Simulation summary

DFT-PBEsol predicts that Hf3SnO8 (P-4m2) has a formation energy of -3.14 eV/atom.
PET-MAD-S 1.6 (machine-learned potential) gives PbGe3Si2N8 (No. 5) a lowest optical phonon at the zone centre (negative if imaginary) of 98.48 cm⁻¹.
DFT (LDA) gives Sc3In2N5 (No. 139) a volume of 11.5 Å³/atom.
PBE+U predicts that Sr3Ni2Sn4O14 (No. 5) has a largest spin moment on one atom of 2.090 μB.
In experiments on CdS (P63mc), the band gap is 2.42 eV (bulk). WC gives wurtzite cadmium sulphide (No. 186) a computed smallest direct gap of 1.060 eV.
DFT-PBE gives TiWO5 (No. 31) (strained +6.75% in shear between [010] and [001]) a computed band gap of 0.95 eV.
DFT-PBEsol predicts that InSi2SbO8 (No. 119) has a volume of 10.8 Å³/atom.
CHGNet 0.3.0 (machine-learned potential) gives Hf2Ti3N5 (Immm) (-1.6% biaxial strain in the (001) plane) a volume of 10.4 Å³/atom.
PBE+D3(BJ) gives Sb2Se2Te (No. 166) (+3% biaxial strain parallel to (0001)) a lowest optical phonon at the zone centre (negative if imaginary) of 55.22 cm⁻¹.
DFT-PBE predicts that BaSrHfPbO6 (No. 216) has a formation energy of -2.46 eV/atom.
SevenNet-0 (machine-learned potential) predicts that HfZr2Ti2N5 (I4/mmm) (+2.4% biaxial strain in the (110) plane) has an energy relative to the unstrained cell of 20.64 meV/atom and a mean in-plane stress, positive in tension of 11.48 GPa.
DFT-PBE gives AuCu5Br6 (No. 156) (remark: doubtful: it includes the strain energy of another functional's geometry) a formation energy of -0.24 eV/atom.